At the PBEsol level, orthorhombic SnGaZn (No. 69) (remark: without LO-TO splitting) shows an ω_max(Γ) of 217 cm^-1.